First-principles data

When the reaction O-H* + CCTBA → O-Co2(CO)6(C6H10·H)* (CCTBA = dicobalt hexacarbonyl tert-butylacetylene) at a full inhibitor layer of (dimethylamino)trimethylsilane (bound by SiMe3(NMe2) + H* → SiC3H9* + C2H7N; 2.8 per nm²) on OH-terminated amorphous SiO2 (4.1 OH nm⁻²) (1.45 nm² surface unit cell, gas-phase pressure of 10 Pa) is calculated with transition-state theory on optB88-vdW//r²SCAN+rVV10 (remark: not checked against measurements; a structure isn't fully relaxed; from a constrained structure, not a true saddle; one patch of a glass that a learned potential made; other bonds change too; the final products' energy is unknown; the slab has a lower form; with estimated vibrations), the lg(r_net / s⁻¹) per site, competing pathways excluded, T = 150 °C is -43.5, the lg(r_net / s⁻¹) per site, competing pathways excluded, T = 250 °C is -35.8 and the lg(r_net / s⁻¹) per site, competing pathways excluded, T = 350 °C is -30.6.

When H2O adsorbed on a full inhibitor layer of butyl(dimethylamino)dimethylsilane (bound by SiMe2(nBu)(NMe2) + H* → SiC6H15* + C2H7N; 2.5 per nm²) on amorphous HfO2 with 6.7 OH per nm² (1.19 nm² cell) is calculated with transition-state theory on optB88-vdW//r²SCAN+rVV10 (remark: r2SCAN+rVV10 missed its lab check on layers' densities and losses; one patch of a glass that a learned potential made), the Arrhenius E_a for molecular desorption at 250 °C is 0.91 eV, the log10[k_des,mol (s⁻¹)] at 150 °C is 6.0, the log10[k_des,mol (s⁻¹)] at 250 °C is 8.0, the log10[k_des,mol (s⁻¹)] at 350 °C is 9.4 and the log10[k_des,mol (s⁻¹)] at 450 °C is 10.4.

We ran rev-vdW-DF2//r²SCAN+rVV10 on the reaction MoCl5 → MoCl4* + Cl* at a full inhibitor layer of aniline (bound by aniline + OH* → C6H6N* + H2O; 3.8 per nm²), less one molecule per cell, on amorphous-like RuO2 layer on Ru(0001) with 3.8 surface OH per nm² (modelling Ru's native oxide) (slab cell with a surface area of 1.57 nm²) (remark: not checked against measurements; its electronic state is in doubt; one patch of a glass that a learned potential made) and found that its reaction energy with the products still adsorbed, referenced to the separated reactants is -2.51 eV.

When the reaction Mo(PhEt)2 → Mo(PhEt)* + PhEt (Mo(PhEt)2 = bis(ethylbenzene)molybdenum) on OH-terminated amorphous InGaZnO4 (6.9 OH nm⁻²) (slab cell with a surface area of 1.16 nm²) is calculated with r²SCAN+rVV10 (remark: not checked against measurements; one patch of a glass that a learned potential made; the slab has a lower form), the reaction energy with the products still adsorbed, referenced to the separated reactants is -0.69 eV, the overall energy change of reaction from isolated reactants to isolated products is -0.09 eV, the ΔE_r for non-interacting reactants going to non-interacting products, with the surface annealed is -0.21 eV and the desorption energy E_des of the gas-phase product is 0.60 eV.

We ran transition-state theory on rev-vdW-DF2//r²SCAN+rVV10 on the reaction MoCl5 → MoCl4* + Cl* at a full inhibitor layer of benzoic acid (bound by PhCOOH → C7H5O2* + ½ H2; 5.6 per nm²) on clean TiN(100) (1.78 nm² surface unit cell, gas-phase pressure of 10 Pa) (remark: not checked against measurements; a surface atom is drawn up, over an unknown barrier; each molecule is taken to wait as the bound ion; from a constrained structure, not a true saddle; with estimated vibrations) and found that its log10 of the probability of reaction per gas-surface collision at 400 °C is -42.2.

We ran transition-state theory on r²SCAN+rVV10 on the reaction [C6H6N]* + HfCp2Cl2 → Cl* + [C6H6N]Hf(C5H5)2Cl* (HfCp2Cl2 = dichlorobis(cyclopentadienyl)hafnium) at a full inhibitor layer of aniline (bound by aniline → C6H6N* + ½ H2; 2.7 per nm²), less one molecule per cell, on clean W(110) surface (1.48 nm² surface unit cell, gas-phase pressure of 10 Pa) (remark: not checked against measurements; from a constrained structure, not a true saddle; with estimated vibrations) and found that its log10 A (s⁻¹), reaction from the adsorbed state, 250 °C is 13.1 and its log10 of the forward rate constant from the adsorbed state (s⁻¹) at 250 °C is -3.8.

When H2O adsorbed on a full inhibitor layer of diethyl sulfide (bound by Et2S → C4H9S* + ½ H2; 2.7 per nm²) on clean Cu(111) surface (slab cell with a surface area of 1.48 nm²) is calculated with RPBE//r²SCAN+rVV10 (remark: r2SCAN+rVV10 missed its lab check on layers' densities and losses), the molecular adsorption energy, E(surface + molecule) − E(surface) − E(molecule) is 0.02 eV.

When the reaction C2H5O* → C2H5* + O* at a full inhibitor layer of ethanol (bound by EtOH → C2H5O* + ½ H2; 5.9 per nm²) on bare Mo(110) (1.54 nm² cell) is calculated with RPBE//r²SCAN+rVV10 (remark: r2SCAN+rVV10 missed its lab check on layers' densities and losses; the reference surface relaxed to a lower form; the top and products are at different molecules of the layer), the energy barrier is 0.86 eV.

We ran r²SCAN+rVV10 on the reaction Ru(tmm)(CO)3 → Ru(tmm)(CO)2* + CO* (Ru(tmm)(CO)3 = tricarbonyl(trimethylenemethane)ruthenium) at a full inhibitor layer of octylphosphonic acid (bound by OctPO3H2 → PC8H18O3* + ½ H2; 5.7 per nm²), less one molecule per cell, on clean Ru(0001) surface (slab cell with a surface area of 1.57 nm²) (remark: not checked against measurements; from a constrained structure, not a true saddle; the inhibitors move aside, over an unknown barrier; the reference layer relaxed to a lower form) and found that its apparent barrier (transition state vs. separated reactants) is 4.09 eV, its activation energy E_a referenced to the adsorbed state is 4.67 eV and its inhibitor-induced shift in transition-state energy (inhibited minus uninhibited surface, each at its best site) is 8.02 eV.

When the reaction O-H* + RuCp2 → O-Ru(C5H5)* + CpH (RuCp2 = bis(cyclopentadienyl)ruthenium) on Si(100)-(2×1), with one OH and one H on each dimer, and every OH on the same side of the row (1.18 nm² cell) is calculated with rev-vdW-DF2//r²SCAN+rVV10 (remark: not checked against measurements), the reaction energy with the products still adsorbed, referenced to the separated reactants is 0.45 eV, the overall energy change of reaction from isolated reactants to isolated products is 2.05 eV, the ΔE_r for non-interacting reactants going to non-interacting products, with the surface annealed is 1.63 eV and the desorption energy E_des of the gas-phase product is 1.61 eV.

When the reaction Ru(EtCp)* + H2 → RuH(EtCp)* + H* (with that H on an atom that held the fragment) on amorphous Si3N4 with 4.3 NH2 and 4.3 NH per nm², carrying the product of N-H* + Ru(EtCp)(NC4H4) → N-Ru(EtCp)* + pyrrole (1.16 nm² surface unit cell, gas-phase pressure of 10 Pa) is calculated with transition-state theory on r²SCAN+rVV10 (remark: not checked against measurements; a higher saddle may lie on the way; a lower path may exist; its edge-sharing tetrahedra may be unusually reactive; one patch of a glass that a learned potential made; the precursor's own reaction is doubtful; the product can fall back, so it assumes a further step that takes 1 s; the slab has a lower form), the lg(r_net / s⁻¹) per site, competing pathways excluded, T = 150 °C is -9.5, the lg(r_net / s⁻¹) per site, competing pathways excluded, T = 250 °C is -9.8, the lg(r_net / s⁻¹) per site, competing pathways excluded, T = 350 °C is -9.9 and the lg(r_net / s⁻¹) per site, competing pathways excluded, T = 450 °C is -10.1.